{"compound": "ZnCoTi(PO4)3", "space_group": "R3c", "method": "r2SCAN+U", "highest phonon frequency [cm-1]": 1242, "highest longitudinal phonon frequency at gamma [cm-1]": 1241, "mean phonon frequency [cm-1]": 481, "Debye temperature of the mean phonon frequency [K]": 923, "widest phonon gap [cm-1]": 232, "zero point energy [meV/atom]": 89.5}
{"compound": "trigonal K4MnMo4O15", "space_group": "P-3, trigonal", "method": "r2SCAN+U", "highest phonon frequency [cm-1]": 959, "highest longitudinal phonon frequency at gamma [cm-1]": 956, "mean phonon frequency [cm-1]": 343, "Debye temperature of the mean phonon frequency [K]": 659, "widest phonon gap [cm-1]": 287, "zero point energy [meV/atom]": 63.9}
{"compound": "rhombohedral potassium lutetium sulfide", "space_group": "R-3m, rhombohedral", "method": "r2SCAN meta-GGA", "highest phonon frequency [cm-1]": 303, "highest longitudinal phonon frequency at gamma [cm-1]": 303, "mean phonon frequency [cm-1]": 173, "Debye temperature of the mean phonon frequency [K]": 331, "widest phonon gap [cm-1]": 0, "zero point energy [meV/atom]": 32.1}
{"compound": "monoclinic Nb2Se", "space_group": "C2/m, monoclinic", "method": "r2SCAN meta-GGA", "highest phonon frequency [cm-1]": 259, "mean phonon frequency [cm-1]": 172, "Debye temperature of the mean phonon frequency [K]": 330, "widest phonon gap [cm-1]": 0, "zero point energy [meV/atom]": 32.0, "isochoric specific heat at 298 K [J/(g K)]": 0.266}
{"compound": "monoclinic barium hexahydroxocuprate(II)", "space_group": "P2_1/c, monoclinic", "method": "r2SCAN meta-GGA", "highest phonon frequency [cm-1]": 3719, "highest longitudinal phonon frequency at gamma [cm-1]": 3719, "mean phonon frequency [cm-1]": 831, "Debye temperature of the mean phonon frequency [K]": 1595, "widest phonon gap [cm-1]": 2334, "zero point energy [meV/atom]": 154.6}
{"compound": "rhombohedral B3Ba3BiO9", "space_group": "R-3, rhombohedral", "method": "r2SCAN meta-GGA", "highest phonon frequency [cm-1]": 1317, "highest longitudinal phonon frequency at gamma [cm-1]": 1317, "mean phonon frequency [cm-1]": 427, "Debye temperature of the mean phonon frequency [K]": 820, "widest phonon gap [cm-1]": 228, "zero point energy [meV/atom]": 79.5}
{"compound": "BaSiAs2", "space_group": "I-42d", "method": "r2SCAN+rVV10", "highest phonon frequency [cm-1]": 408, "highest longitudinal phonon frequency at gamma [cm-1]": 408, "mean phonon frequency [cm-1]": 175, "Debye temperature of the mean phonon frequency [K]": 336, "widest phonon gap [cm-1]": 89, "zero point energy [meV/atom]": 32.6}
{"compound": "Rb3GdI4Br2", "space_group": "C2", "method": "r2SCAN+rVV10", "highest phonon frequency [cm-1]": 166, "highest longitudinal phonon frequency at gamma [cm-1]": 166}